First-principles data

NiSi (Pnma), I trapped at a vacancy of Ni; r2SCAN (remark: not checked against measurements; the lowest interstitial has a host atom off its site, which may take a high barrier to reach; the small cell strains the interstitial, raising its energy); log10 of the vacancies per host atom needed to trap half of the I (100 °C): -30.2; log10 of the vacancies per host atom needed to trap half of the I (400 °C): -16.8; log10 of the vacancies per host atom needed to trap half of the I (800 °C): -10.6
TiAlN2 (I41/amd), I trapped at a vacancy of Ti; RPBE on rescaled r2SCAN geometries (remark: not checked against measurements; the small cell strains the interstitial, raising its energy; the lone vacancy reconstructs, with one Al atom moved from its own site to a site of Ti); log10 of the vacancies per host atom needed to trap half of the I (100 °C): -51.0; log10 of the vacancies per host atom needed to trap half of the I (400 °C): -28.2; log10 of the vacancies per host atom needed to trap half of the I (800 °C): -17.6